crystal & system & method & remark & result \\
\hline
SiO2 on 4H-SiC(0001) and (000-1) (model 3) & C atom (bonded to 3 Si at 1.80 Å; 0.0 Å from the defect's centre; 0.7 Å into the 4H-SiC from the interface at the C face (000-1) of 4H-SiC) at a C dangling bond (backed by three Si) (charge -1; 0.7 Å into the 4H-SiC from the interface at the C face (000-1) of 4H-SiC) in a stack & PBEsol ΔSCF on HSE06 geometries & atoms' shifts narrowly missed their lab check; one small model of the interface & C 1s core-level shift relative to the mean binding energy inside defect-free 4H-SiC -1.88 eV; C 1s core-level shift in the initial-state approximation, relative to the average for atoms inside the 4H-SiC in the absence of the defect -1.82 eV; final-state contribution to the C 1s core-level shift relative to the mean line inside defect-free 4H-SiC -0.06 eV \\
polar orthorhombic (Pca21) ZrO2 with Gd on 6.25% of the cation sites and compensating vacancies on 1.56% of the O sites & (001) film at -3% biaxial strain, one quasi-random Zr30Gd2O63 cell, lowest unconstrained path found for polarization reversal in 32 formula units & HSE06 on r2SCAN+rVV10 geometries & 4f levels left out & calculated band gap (at the transition state) 5.32 eV \\
amorphous InGaZnO_x (In/Ga/Zn molar ratio 10/1/1) & O atom (bonded to 3 In and 1 Zn; 3.34 Å from the defect) at an O vacancy (charge 0; the missing O was bonded to 4 In; nearest metals In at 1.9 Å, In at 2.1 Å, In at 2.3 Å, In at 2.3 Å and In at 3.4 Å) & DFT (r2SCAN) & not checked against measurements; a learned potential made the glass; with the core hole its sign may differ & O 1s XPS binding energy shift (initial-state approximation) referenced to the mean of all O sites in the defect-free film 0.08 eV; defect-induced initial-state shift in the O 1s binding energy of the same atom -0.03 eV \\
La-doped monoclinic ZrO2 (P21/c) with La on 6.25% of cation sites and charge-compensating vacancies on 1.56% of O sites & Zr30La2O63 SQS supercell, one configuration, matched to the polar phase's (111) plane at +2% biaxial strain, own lowest-energy orientation & r2SCAN+rVV10 & - & average dynamical charge of La, Born (transverse) 4.34 e; average dynamical charge of Zr, Born (transverse) 5.29 e; average dynamical charge of O, Born (transverse) -2.66 e \\
NO on pristine rutile-type TiO2(110) & associative (non-dissociative) adsorption at 0.87 nm⁻² & ωB97M-V//r2SCAN+rVV10 & not checked against measurements; depends on the slab's thickness & binding energy to the surface (negative if bound) -0.49 eV \\
gas-phase dipolar dissociation e⁻ + Pt(CO)2(OH2) → Pt(CO)2⁻ + H2O⁺ + e⁻ & - & r2SCAN-D4//ωB97X-D3(BJ) & not checked against measurements & Eth (thermochemical, 0 K) 11.41 eV \\
the Al vacancy on Al-terminated CsCl-type ScAl(100) & ideal cut, lowest-energy termination & DFT (r2SCAN) & not checked against measurements; uses lower magnetic states in which it wasn't relaxed & effective formation energy E_f,eff at T = 300 °C, referenced to the stoichiometric bulk 0.47 eV \\
the reaction Mo(CH2CHCHCH2)3(g) + 3 chd(g) → Mo(s) + 3 cyclo[CH2CH2CH2CH2CHCH](g) + 3 CH2CHCCH(g) & chd: 1,3-cyclohexadiene & ωB97M(2) with measured sublimation enthalpies & the same calculation in ωB97M-V missed its lab check & reaction enthalpy ΔH at T = 298 K 2.14 eV \\
the gas-phase reaction Co(MeCp)(C4H6) → Co(C4H6) + MeCp & C4H6: butadiene & a collision-limit estimate on r2SCAN-D4//PBE0-D3(BJ) & not checked against measurements; a ground state's spin is unsure & log₁₀ of the upper-bound high-pressure-limit rate coefficient in s⁻¹ at 200 °C -23.4; log₁₀ of the upper-bound high-pressure-limit rate coefficient in s⁻¹ at 300 °C -15.6; log₁₀ of the upper-bound high-pressure-limit rate coefficient in s⁻¹ at 400 °C -10.1 \\
Ga adatom on free-standing O-doped 1H-MoS2 monolayer (one upper-face S replaced by O) & adsorption from the upper side, relaxed & r2SCAN+rVV10 & the spin state depends on the k-mesh & Hirshfeld magnetic moment of Ga 0.00 Bohr magnetons; M_tot 1 Bohr magnetons \\
amorphous In-Ga-Zn oxide (In:Ga:Zn = 2:2:1) & nearest metal to an H on metal at interstitial H (charge -1) & r2SCAN ΔSCF & not checked against measurements; a learned potential made the glass; some sites include a lasting rearrangement of the glass; most sites probably have a lower form & 1σ of the Ga 2p CLS (N = 10 sites with Ga as that atom) 0.26 eV; 1σ of the Zn 2p CLS (N = 7 sites with Zn as that atom) 0.37 eV \\
Ru(dmbd)(CO)3 adsorbed on Al-terminated RuAl(100) precovered with 14.9 Al per nm² & 1.61 nm² cell, dmbd: 2,3-dimethylbutadiene & rev-vdW-DF2 & an adsorbed state may be short-lived; the layer is metastable & d_min(Ru–Al), adsorbate Ru to surface Al 2.64 Å; d_min(C–Al), adsorbate C to surface Al 2.01 Å; d_min(O–Al), adsorbate O to surface Al 1.85 Å; d_max(Ru-C) within the adsorbate 2.42 Å; maximum C-C bond length within the adsorbate 1.50 Å; d_max(C-O) within the adsorbate 1.50 Å \\
BaTiO3 crystallized in a perovskite lattice & (110) film at -2% biaxial strain, space group Amm2, pseudocubic axes a ≤ b, single domain at 0 K and fixed strain & r2SCAN+rVV10 with PBEsol's Born charges and ε∞ & this method missed its lab check; the cell is polar, so this may be a frozen ferroelectric's response & isotropic average of the static dielectric tensor 122; static out-of-plane permittivity 34.7; static εr (E ∥ a) 41.0; zero-frequency dielectric constant for E ∥ b 41.2; static permittivity εc 284 \\
monoclinic P21/c Hf0.25Zr0.75O2 doped with 6.25% Ge on the cation sites & fully relaxed, single Zr23Hf7Ge2O64 SQS & DFT (PBEsol) & not checked against measurements & average high-frequency dielectric constant ε∞ 5.19 \\
amorphous In-Ga-Zn oxide (In:Ga:Zn = 2:1:1) & Ga atom (bonded to 4 O at 1.82 to 1.87 Å), defect-free, quenched sample 4 & LAK on r2SCAN geometries & such values missed their lab check; a learned potential made the glass & ⁷¹Ga quadrupole coupling constant (C_Q) 9.7 MHz \\
product complex of the gas-phase ligand exchange Ti(N(CH3)2)4 + Si2H6 → TiH(N(CH3)2)3 + CH3N(CH3)SiH2SiH3 & spin singlet & r2SCAN-D4//ωB97X-D3(BJ) & not checked against measurements & relative enthalpy ΔH at 298 K (isolated reactants taken as zero) 28.1 kJ mol⁻¹ \\